Calculated properties

Task: estimate the r2SCAN result for Cu2FeS3 (Imm2, #44).
Answer: bulk modulus B 84 GPa

Q: What does PBEsol give for LiTi4S8 (F-43m, #216)?
A: The bulk modulus B is 58 GPa.